Formula; Space group; Case; Method; Remark; Result
beta-Ga2O3; C2/m; Mg on Ga's site next to Si on Ga's site, in its lowest form at each charge; HSEsol; not checked against measurements; "lowest principal value of the elastic dipole (positive if it expands the crystal) (charge 0) -4.1 eV; middle principal value of the elastic dipole (positive if it expands the crystal) (charge 0) -2.1 eV; highest principal value of the elastic dipole (positive if it expands the crystal) (charge 0) -0.5 eV"
hydroxyl-terminated α-Al2O3(0001) at a bridging OH coverage of 15.3 nm⁻²; -; "W atom (in C10H24N3W; bonded to 3 N, and to 3 O of the surface) of the adsorbed product of the step O-H* + W(NtBu)2(NMe2)2 → O-W(NtBu)2(NMe2)* + HNMe2, adsorbate coverage of 0.73 per nm²"; PBEsol ΔSCF on r²SCAN+rVV10 geometries; "its lab check passed, but had no case like this; its calibration, in a metal, may not carry over; the product may have lower forms; less sure for a transition metal in a compound"; core-level W 4f7/2 binding energy (from the vacuum level of the adsorbate-free surface, calibrated to one measured line) 36.85 eV